First-principles data

With HSE06, we obtain for tetragonal Cu2BeSiTe4 (I-4) a calculated band gap E_g of 1.4 eV.

With r²SCAN, we obtain for orthorhombic Ho3GaSe2 (Immm) a modulus of rigidity of 49 GPa and an E-modulus of 120 GPa.

Calculations on LiAgMgI4 (I-4) with r²SCAN yield a magnetization M of 0.0 Bohr magnetons per atom.

Calculations on a (023)-oriented orthorhombic Lu2ZrO5 surface (Cmcm) with r²SCAN yield a surface energy of 1.2 J/m^2.

With r²SCANh, we obtain for HgCd7Ga8P8S8 (P1) a volume of 22 Å³/atom.

Calculations on a (001)-oriented tetragonal AgAl3Sb2Te2 surface (P-4m2) with r²SCAN (remark: may be polar) yield a surface energy of 0.8 J/m^2.

Calculations on a (221)-oriented cubic ScRh3B surface (Pm-3m) with r²SCAN+rVV10 yield a surface energy of 2.7 J/m^2.

Calculations on monoclinic SrLaN2 (C2/m) with r²SCAN yield a volume of 20 Å³/atom.

With r²SCAN, we obtain for tetragonal Fe2Ir (P4/mmm) a ρ_calc of 12.95 g/cc, a decomposition energy ΔE_d (compound minus competing phases) of 33 meV atom⁻¹, a cohesive energy of 5.63 eV atom⁻¹ and a DOS at the Fermi level of 0.40 per eV per atom.

Calculations on a (011)-oriented orthorhombic MoNi3 surface (Pmmn) (nonmagnetic calculation) with r²SCAN+rVV10 yield a vacuum work function of 5.1 eV.

Calculations on a (012)-oriented orthorhombic Y2InGaGe surface (Pmc21) with r²SCAN yield a surface energy of 1.1 J/m^2.

With r²SCANh, we obtain for orthorhombic Mg16SbS15 (Fmm2) (remark: the magnetic order is undecided) a magnetization M of 0.0 Bohr magnetons per atom.

With r²SCAN, we obtain for a (010)-oriented orthorhombic Ti4Mo2Si5 surface (Ibam) a surface energy of 2.3 J/m^2.

Calculations on rhombohedral Bi3InO6 (R-3) with evGW0 from r²SCAN yield a minimum direct band gap (evGW0) of 3.82 eV.

Calculations on the (112) surface of MgCoGa2 (Cmcm) (no spin) with r²SCAN yield a vacuum work function of 4.1 eV.

With r²SCAN, we obtain for rhombohedral Zr2Ir3In2 (R-3m) an E_f of -0.7 eV atom⁻¹.

With r²SCAN+rVV10, we obtain for hexagonal Tb4TeSe3 (P63/mmc) (remark: 4f moments left out) a magnetization M of 0.0 Bohr magnetons per atom.

Calculations on a (116)-oriented tetragonal CaCo2Si3 surface (I4/mmm) (nonmagnetic calculation) with r²SCAN yield a surface energy of 1.5 J/m^2.

With rev-vdW-DF2, we obtain for rhombohedral Cs2AuZn (R3m) an E_f of -0.2 eV atom⁻¹.

Calculations on hexagonal HfNiGa (P-62m) with r²SCAN yield an E_f of -0.7 eV atom⁻¹.

With the study of doping limits (r²SCAN+rVV10, against HSE06's band edges), we obtain for monoclinic LiBi3S5 (C2/m) an n-type Fermi-level pinning position below the conduction band edge of 0.41 eV, an E_F − E_V at the p-type doping limit of 0.78 eV and a higher of the two doping limits, each measured into the gap from its band edge of 0.78 eV.

With rev-vdW-DF2, we obtain for rhombohedral As2Se3 (R-3m) an E_f of -0.1 eV atom⁻¹. As measured, As2Se3 (phase not stated) has a formation enthalpy of -24.5 kcal/mol, or -0.212 eV/atom (298 K).

Calculations on Sr6Bi3O (Cmc21) with r²SCAN+rVV10 yield an E_f of -1.4 eV atom⁻¹.

Calculations on a (10-10)-oriented CaCu5-type LaNi5 surface (slab: large) with RPBE yield a H adsorption energy (RPBE) of -0.71 eV, a S adsorption energy (RPBE) of -2.62 eV and a RPBE adsorption energy difference E_ads(H) − E_ads(S) of 1.91 eV.

Calculations on kirchhoffite (CsSi2BO6) with r²SCAN yield a ρ_calc of 3.56 g/cc, a decomposition energy ΔE_d (compound minus competing phases) of -35 meV atom⁻¹ and a cohesive energy of 6.18 eV atom⁻¹.

With r²SCAN, we obtain for Os7B3 (P63mc) a ρ_calc of 19.33 g/cc, a decomposition energy ΔE_d (compound minus competing phases) of 259 meV atom⁻¹, a cohesive energy of 7.44 eV atom⁻¹ and a DOS at the Fermi level of 0.59 per eV per atom.

Calculations on Sr5Nb8O24 (Pm-3m) with r²SCAN yield a magnetization M of 0.0 Bohr magnetons per atom.

Calculations on the (110) surface of WReB (Fmmm) with r²SCAN yield a vacuum work function of 4.4 eV.

Calculations on tetragonal AgZn2BO4 (I-42m) with r²SCAN+rVV10 yield a ρ_calc of 6.33 g/cc, a decomposition energy ΔE_d (compound minus competing phases) of 36 meV atom⁻¹ and a cohesive energy of 4.70 eV atom⁻¹.

With r²SCAN+rVV10, we obtain for a (201)-oriented monoclinic Cs2PbTe3 surface (C2/m) a surface energy of 0.3 J/m^2.

Calculations on hexagonal CdTi3N2 (P63/mmc) with r²SCAN yield a ρ_calc of 6.20 g/cc, a decomposition energy ΔE_d (compound minus competing phases) of 20 meV atom⁻¹, a cohesive energy of 5.50 eV atom⁻¹ and a DOS at the Fermi level of 0.29 per eV per atom.

Calculations on tetragonal Ca2BiF2 (I4/mmm) with r²SCAN yield an E_f of -2.9 eV atom⁻¹.